Calculated properties

According to HSE06, a Si dangling bond (backed by three Si, a centre of the Pb family) with added SH near the interface of Si4O5N2 on Si(001) (0.9 Å into the Si from interface 1) (remark: one site in one model; the site was built around H, so may be tight; a lower structure may be missing; not checked against measurements) has a passivation reaction energy (negative if exothermic) exchanging atoms with orthorhombic S8 and H2 molecules (Fermi level at mid-gap of Si) of 0.14 eV and a passivation energy with H₂S, releasing 1/2 H₂ (negative if exothermic, Fermi level at Si midgap) of 0.57 eV. At the r2SCAN level, an As dangling bond (backed by two Ga) with added SH near the interface of Al2O3 on As-terminated GaAs(001) (0.7 Å into the GaAs from interface 1, the upper As-terminated (001) face of GaAs against Al2O3) (remark: one site in one model; the site was built around H, so may be tight; a lower structure may be missing; the passivant doesn't stay bonded at the defect; the defect moves or rebonds away from this site; not checked against measurements) shows a passivation reaction energy (negative if exothermic) exchanging atoms with orthorhombic S8 and H2 molecules (Fermi level at mid-gap of GaAs) of -0.86 eV and a passivation energy using H₂S, liberating 1/2 H₂, negative when exothermic, with EF at gap centre of GaAs of -0.58 eV.